Computed values

With optB88-vdW//r2SCAN+rVV10, we obtain for the reaction HfCp(NMe2)3 → Hf(C5H5)(NMe2)2* + NMe2* (HfCp(NMe2)3 = (cyclopentadienyl)tris(dimethylamido)hafnium) at a full inhibitor layer of octylphosphonic acid (bound by OctPO3H2 → PC8H18O3* + ½ H2; 5.4 per nm²) on pristine Cu(111) (1.48 nm² cell) (remark: not checked against measurements; a structure isn't fully relaxed; a surface atom is drawn up, over an unknown barrier; from a constrained structure, not a true saddle; its electronic state is in doubt) a transition-state energy (relative to the separated reactants) of 3.17 eV, an activation barrier (from the adsorbed state) of 3.95 eV and a shift of the transition-state energy by the inhibitor (inhibited less uninhibited surface, each at its best site) of 3.57 eV.
With rev-vdW-DF2//r2SCAN+rVV10, we obtain for the reaction TiBr4 → TiBr3* + Br* at a full inhibitor layer of aniline (bound by aniline → C6H6N* + ½ H2; 4.5 per nm²), less one molecule per cell, on pristine (100) surface of TiN (1.78 nm² cell) (remark: not checked against measurements; from a constrained structure, not a true saddle; the top may be a constrained point on the way into the layer) a transition-state energy (relative to the separated reactants) of 0.01 eV and a shift of the transition-state energy by the inhibitor (inhibited less uninhibited surface, each at its best site) of 2.81 eV.
With transition-state theory on ωB97M-V//r2SCAN+rVV10, we obtain for (1-ethyl-1,4-cyclohexadiene)(ethylbenzene)ruthenium adsorbed on amorphous Si3N4 with 4.3 F and 4.3 NH per nm² (1.16 nm² cell) (remark: not checked against measurements; crowded by its periodic images; one patch of a glass that a learned potential made; the slab has a lower form) a Arrhenius activation energy of molecular desorption (250 °C) of 0.99 eV, a log10 of the rate constant of molecular desorption in s⁻¹ (150 °C) of 6.5, a log10 of the rate constant of molecular desorption in s⁻¹ (250 °C) of 8.8, a log10 of the rate constant of molecular desorption in s⁻¹ (350 °C) of 10.3 and a log10 of the rate constant of molecular desorption in s⁻¹ (450 °C) of 11.4.
With transition-state theory on optB88-vdW//r2SCAN+rVV10, we obtain for the reaction HfCl4 → HfCl3* + Cl* at a full inhibitor layer of methanethiol (bound by MeSH + OH* → CH3S* + H2O; 3.3 per nm²) on a-HfO$_{2}$ (6.7 OH/nm²) (1.19 nm² cell, gas at 10 Pa) (remark: not checked against measurements; from a constrained structure, not a true saddle; one patch of a glass that a learned potential made; the constraint may raise the top; the product can fall back, so it assumes a further step that takes 1 s; with estimated vibrations) a log10 of the net rate per site in s⁻¹, ignoring competing reactions (150 °C) of -2.8, a log10 of the net rate per site in s⁻¹, ignoring competing reactions (250 °C) of -2.4 and a log10 of the net rate per site in s⁻¹, ignoring competing reactions (350 °C) of -3.9.
With rev-vdW-DF2//r2SCAN+rVV10, we obtain for Si2Cl6 adsorbed on a full inhibitor layer of butanethiol (bound by BuSH → C4H9S* + ½ H2; 6.1 per nm²) on pristine W(110) (1.48 nm² cell) (remark: not checked against measurements) a molecular adsorption energy (negative if bound) of -0.30 eV.
With rev-vdW-DF2//r2SCAN+rVV10, we obtain for the reaction Ru(EtCp)2 → C14H17Ru* + H* (by C-H scission, and then H2O leaves to the gas; Ru(EtCp)2 = bis(ethylcyclopentadienyl)ruthenium) at a full inhibitor layer of (dimethylamino)trimethylsilane (bound by SiMe3(NMe2) + H* → SiC3H9* + C2H7N; 2.8 per nm²) on w-CoO(0001) with a bridging OH density of 5.7 × 10¹⁴ cm⁻² (Co native oxide model) (1.40 nm² cell) (remark: not checked against measurements; this method nearly closes the oxide's gap) a reaction energy (from the separated reactants to the adsorbed products) of 1.33 eV and a reaction energy (from the separated reactants to the separated products) of 2.10 eV.
With HSE06-D3(BJ)//r2SCAN+rVV10, we obtain for the reaction O-H* + Mo(MeCp)(CO)2(NO) → O-Mo(CO)2(NO)* + MeCpH (Mo(MeCp)(CO)2(NO) = dicarbonyl(methylcyclopentadienyl)(nitrosyl)molybdenum) at a full inhibitor layer of (dimethylamino)trimethylsilane (bound by SiMe3(NMe2) + H* → SiC3H9* + C2H7N; 2.8 per nm²) on amorphous SiO2 with 4.1 OH per nm² (1.45 nm² cell) (remark: not checked against measurements; one patch of a glass that a learned potential made; the slab has a lower form) a reaction energy (from the separated reactants to the adsorbed products) of 1.36 eV and a reaction energy (from the separated reactants to the separated products) of 1.26 eV.
Calculations on the reaction MoF6 → MoF4* + F* + F* at a full inhibitor layer of butanethiol (bound by BuSH → C4H9S* + ½ H2; 5.9 per nm²), less one molecule per cell, on bare Mo(110) (1.54 nm² cell) with rev-vdW-DF2//r2SCAN+rVV10 (remark: not checked against measurements; from a constrained structure, not a true saddle; the inhibitors move aside, over an unknown barrier) yield a transition-state energy (relative to the separated reactants) of -2.10 eV.
With r2SCAN+rVV10, we obtain for the reaction [C6H5N]* + Hf(NMe2)4 → NMe2* + [C6H5N]Hf(NMe2)3 (Hf(NMe2)4 = tetrakis(dimethylamido)hafnium) at a full inhibitor layer of aniline (bound by aniline → C6H6N* + ½ H2; 4.0 per nm²), less one molecule per cell, on Ru(0001) with O adatoms occupying 25% of the hcp hollow sites in a (2×2) array (1.76 nm² cell) (remark: not checked against measurements) a reaction energy (from the separated reactants to the adsorbed products) of 0.65 eV.
With transition-state theory on rev-vdW-DF2//r2SCAN+rVV10, we obtain for (1,3-cyclohexadiene)(p-cymene)ruthenium adsorbed on amorphous MoO3 with 4.1 OH per nm² (a model of molybdenum's native oxide) (1.46 nm² cell) (remark: not checked against measurements; one patch of a glass that a learned potential made) a Arrhenius activation energy of molecular desorption (250 °C) of 1.41 eV, a log10 of the rate constant of molecular desorption in s⁻¹ (150 °C) of 2.0, a log10 of the rate constant of molecular desorption in s⁻¹ (250 °C) of 5.2, a log10 of the rate constant of molecular desorption in s⁻¹ (350 °C) of 7.3 and a log10 of the rate constant of molecular desorption in s⁻¹ (450 °C) of 8.9.